DFT results

Formula	Space group	Theory	Remark	Magnetic moment [μB per atom]
WMo2O7	P2_1, No. 4	r2SCAN+rVV10	the magnetic order is undecided	0.00